Simulation summary

formula & system & theory & remark & min E_seg vs. substitutional solute in bulk WSi₂ (E_seg < 0: segregation favored) [eV] \\
\hline
S_W substitutional defect at the (112) symmetric [11̄0]-tilt grain boundary in C11b WSi₂ & one impurity atom per 0.82 nm² & r2SCAN meta-GGA & not checked against measurements; the solute relaxes over 1 Å off that site & -2.10 \\